Simulation summary

Compound; Symmetry; Case; Functional; Remark; Result
PbSi4C3Ge2; Cm; -; PET-OMAD-S (machine-learned potential); -; volume 15.2 Å³/atom
Ti2TaMo3; Cmmm; +2% uniaxial strain along [100]; HISS; -; "density of states within about 0.2 eV of the Fermi level 0.961 states/eV per atom; energy relative to the unstrained cell -11.05 meV/atom; uniaxial stress, positive in tension -2.436 GPa"
Bi2S2Se; R-3m; -; HSE06+D3(BJ); -; bulk modulus 43 GPa
Mo2Rh; Cmme; -; DFT-r2SCAN; -; volume 15.1 Å³/atom
CaZnSi; I41md; -; r2SCAN+D3(BJ)-ATM+SOC; -; volume 20.8 Å³/atom
Li3AsO4; I-42m; -; DFT-PBEsol; -; "shear modulus (Hill average) 37.43 GPa; Young's modulus (Hill average) 95.04 GPa; elastic constant C11 98.40 GPa; elastic constant C12 49.81 GPa; elastic constant C13 57.00 GPa"
AgLiMgO2; C2/m; -; vdW-DF-cx; doubtful: it includes the strain energy of another functional's geometry; formation energy -1.58 eV/atom
ordered Zn0.5Cd0.5I2; P2221; -; DFT-r2SCAN; -; electron effective mass 0.39 m_e
MgPd5; P-62m; -; DFT-r2SCAN; without LO-TO splitting; highest zone-center phonon 253 cm-1
Mg2ZnO3; Cc; -; HLE17; -; computed smallest direct gap 3.843 eV
Lu3As2S; P-3m1; on the lattice of Sc3As2S; mBEEF; -; density of states within about 0.2 eV of the Fermi level 0.213 states/eV per atom
SnSi5; Imm2; -1.5% uniaxial strain along [001]; GFN1-xTB (tight binding); -; "energy relative to the unstrained cell 1.267 meV/atom; uniaxial stress, positive in tension -1.148 GPa"
SrIrZn2; R3m; -; DFT-r2SCAN; -; "lattice constant a 4.356 Å; lattice constant c 16.12 Å; density 7.724 g/cm³; mean distance to the nearest neighbour 2.662 Å"
Mg2Zn2STe3; Cm; -; DFT-r2SCAN; -; hole mass (harmonic mean over directions) 0.365 m_e
B2 AuMg; Pm-3m; +2.25% biaxial strain in the (001) plane; AM05+SOC; without LO-TO splitting; highest zone-center phonon 207 cm-1
Sr2WMoO8; I-4; -; MGGAC; doubtful; electron effective mass 3.29 m_e
Re2CoZn; P4mm; -; PBEsol+DMFT; -; "largest lasting moment of a d shell in the paramagnet 0.630 μB; largest instantaneous moment of a d shell 1.522 μB; mass enhancement of the quasiparticles 1.839"
Sc2PdCu; P4/mmm; -; DFT-PBEsol; -; "density of states within about 0.2 eV of the Fermi level 0.770 states/eV per atom; mean Fermi velocity 4.719 10⁵ m/s; Drude plasma energy (mean over directions) 5.679 eV; Drude plasma energy (in the basal plane) 5.814 eV; Drude plasma energy (along c) 5.399 eV; resistivity times mean free path, ρλ (mean over directions) 8.292 10⁻¹⁶ Ω m²"
TaTiNb4Si4; P4/m; -; SevenNet-0 (machine-learned potential); -; lowest optical phonon at the zone centre (negative if imaginary) 68.57 cm⁻¹
MnCo5Pd2; I4/mmm; -; AM05; -; magnetic moment 1.60 μB/atom
Ga2AlBP4; R3m; -2.25% biaxial strain in the (11-20) plane; DFT-r2SCAN; without LO-TO splitting; highest zone-center phonon 755 cm-1
Ba3SrO4; Pm-3m; -; r2SCAN+SOC; -; volume 20.4 Å³/atom
ScSnSbTe4; R3m; -2% uniaxial strain along [0001]; DFT-r2SCAN; -; computed smallest direct gap 0.473 eV
CaAgZnSi2; I-4m2; -1.5% biaxial strain in the (001) plane; DFT-r2SCAN; -; "density of states within about 0.2 eV of the Fermi level 0.175 states/eV per atom; energy relative to the unstrained cell 4.123 meV/atom; mean in-plane stress, positive in tension -2.393 GPa"